DFT (r2SCAN) predicts that CaMn2As2 (P-3m1) (+3% biaxial strain in the (0001) plane, other dimensions held) (remark: not the ground state) has a mean nearest-neighbor separation of 2.757 Å, a smallest first-neighbour distance of manganese of 2.665 Å and a longest Mn bond length in the first coordination shell of 2.677 Å.